[HSE12s] (010) Nb5V surface in No. 12, film 20.4 angstroms in thickness: calculated energy band gap = 0.00 eV
[HISS] SrIrIn6 in No. 51, neutral V_Ir defect, supercell size: 32 atoms: density of states N(E) averaged over approximately EF ± 0.4 eV = 0.304 states/eV per atom